Simulation summary

Formula; Symmetry; Functional; Density [g/cm³]; Energy above competing phases [meV/atom]
hexagonal Sr3EuSn12O16; P-6; r²SCANh; 6.02; 102
triclinic CrWO6; P-1; r²SCAN+U+rVV10; 5.93; 157